formula; space group; case; method; result
Eu3Rh4Al12; P63/mmc; 151Eu Mössbauer spectroscopy; DFT-r2SCAN; "chemical isomer shift of europium with respect to EuF3 -6.5 mm/s; quadrupole coupling eQV_zz at the Eu site 18.34 mm/s; electric field gradient Vzz at Eu 14.6 ×10²¹ V/m²; asymmetry parameter η of the Eu EFG tensor 0.16"
V5Mn; Imma; -; DFT-r2SCAN; "plasma frequency 4.53 eV; root-mean-square Fermi velocity 3.11 ×10⁵ m/s; figure of merit ρ0λ 8.11 ×10⁻¹⁶ Ω m²; lowest plasma frequency ωp 2.28 eV; Drude plasma energy (maximum over directions) 5.95 eV; ρ × λ (best axis) 4.60 ×10⁻¹⁶ Ω m²"
Eu2GeSe4; P21/m; -; DFT-HSE06; theoretical direct gap Eg^dir 1.60 eV
C22H16N6O10Zn; P-1; -; r²SCAN+rVV10; formation energy per atom -0.2 eV per atom